First-principles data

[HSE06 on r²SCAN geometries] a-InGaZnO4 obtained at a quenching rate of 270 K ps⁻¹, Zn atom (bonded to 4 O; 2.45 Å from the defect) at interstitial H (charge -1; as a hydroxyl; nearest metals Ga at 2.3 Å, Ga at 2.3 Å, Zn at 2.4 Å, Zn at 2.5 Å and In at 3.2 Å) (remark: such values missed their lab check; a learned potential made the glass; metals trap two of the electrons, and in HSE06 such forms are almost never as stable as charge +1; includes a lasting rearrangement of the glass): QCC C_Q for Zn-67 = 42.8 MHz